First-principles data

[r2SCAN] monoclinic ordered Ba1.5Sr0.5MgSi2O7 (space group #8), 600 K: frequency below which heat is carried in 100 nm grains (50%) = 56 cm-1, frequency below which heat is carried in 100 nm grains (90%) = 496 cm-1
[r2SCAN+rVV10] orthorhombic GeAsS (space group #52), 300 K: frequency below which heat is carried in 100 nm grains (50%) = 49 cm-1, frequency below which heat is carried in 100 nm grains (90%) = 127 cm-1
[r2SCAN+rVV10] rhombohedral InP2S6 (space group #146), 600 K: frequency below which heat is carried in 100 nm grains (50%) = 37 cm-1, frequency below which heat is carried in 100 nm grains (90%) = 66 cm-1
[r2SCAN+rVV10] orthorhombic BaSrZnS3 (space group #62), 600 K: frequency below which heat is carried in 100 nm grains (50%) = 51 cm-1, frequency below which heat is carried in 100 nm grains (90%) = 123 cm-1
[r2SCAN+rVV10] tetragonal CuIn3P2Te2 (space group #115), 300 K: frequency below which heat is carried in 100 nm grains (50%) = 55 cm-1, frequency below which heat is carried in 100 nm grains (90%) = 99 cm-1
[r2SCAN] CrAsTe (space group Pca21), at 300 K: frequency below which heat is carried in 100 nm grains (50%) = 69 cm-1, frequency below which heat is carried in 100 nm grains (90%) = 111 cm-1
[r2SCAN] rhombohedral Ca2ZrSnO6 (space group #146), 600 K: frequency below which heat is carried in 100 nm grains (50%) = 92 cm-1, frequency below which heat is carried in 100 nm grains (90%) = 268 cm-1
[r2SCAN] tetragonal Ag2GaBS4 (space group #82), 300 K: frequency below which heat is carried in 100 nm grains (50%) = 43 cm-1, frequency below which heat is carried in 100 nm grains (90%) = 175 cm-1
[r2SCAN] triclinic Cs2Al2O(AsO4)2 (space group #2), 300 K: frequency below which heat is carried in 100 nm grains (50%) = 52 cm-1, frequency below which heat is carried in 100 nm grains (90%) = 391 cm-1
[r2SCAN] MgZnPdO4 (space group Imma), at 600 K: frequency below which heat is carried in 100 nm grains (50%) = 92 cm-1, frequency below which heat is carried in 100 nm grains (90%) = 282 cm-1
[r2SCAN+U+rVV10] hexagonal RbVCl3 (space group #194), 300 K: frequency below which heat is carried in 100 nm grains (50%) = 128 cm-1, frequency below which heat is carried in 100 nm grains (90%) = 274 cm-1
[r2SCAN] Ag2Sc2GeO6 (space group C2/m), at 600 K: frequency below which heat is carried in 100 nm grains (50%) = 116 cm-1, frequency below which heat is carried in 100 nm grains (90%) = 272 cm-1
[r2SCAN+U] orthorhombic NiMnO2(OH) (space group #36), 600 K: frequency below which heat is carried in 100 nm grains (50%) = 131 cm-1, frequency below which heat is carried in 100 nm grains (90%) = 292 cm-1
[r2SCAN] monoclinic Mg3MoN4 (space group #12), 600 K: frequency below which heat is carried in 100 nm grains (50%) = 101 cm-1, frequency below which heat is carried in 100 nm grains (90%) = 273 cm-1
[r2SCAN] Ba3Sn2 (space group P43212), at 600 K: frequency below which heat is carried in 100 nm grains (50%) = 27 cm-1, frequency below which heat is carried in 100 nm grains (90%) = 66 cm-1
[r2SCAN] tetragonal TiSn2O6 (space group #136), 300 K: frequency below which heat is carried in 100 nm grains (50%) = 113 cm-1, frequency below which heat is carried in 100 nm grains (90%) = 269 cm-1